Calculated properties

With linear response in r²SCAN, we obtain for rhombohedral Rh₃In₂Se₂ (R-3m) an EPC constant λ of 0.51.
With linear response in PBEsol, we obtain for tetragonal Y₂Ru₂In (P4/mbm) an EPC constant λ of 0.74.
Calculations on hexagonal CaIr₃BeB (P-6m2) with linear response in PBEsol yield an EPC constant λ of 0.39.
Calculations on PtTl2 (I4/mcm) with linear response in PBEsol yield an EPC constant λ of 0.61.
Calculations on tetragonal PdCuBe₂ (P4/mmm) with linear response in PBEsol yield an EPC constant λ of 0.36.
Calculations on tetragonal ZrNbAs (I4/mmm) with linear response in PBEsol yield an EPC constant λ of 0.57.
With linear response in PBEsol, we obtain for cubic IrPtP (F-43m) an EPC constant λ of 0.91.
Calculations on LaScCo4B4 (P4/mmm) with linear response in PBEsol yield an EPC constant λ of 0.22.